{"formula": "Cr2RuIr5 intermetallic", "sg": "I4/mmm", "xc": "DFT (LDA)", "remark": "doubtful: it includes the strain energy of another functional's geometry", "excess enthalpy over a mechanical mixture of Pm-3m CrIr3 and Pm-3m CrRu3 [meV per atom]": -12.49}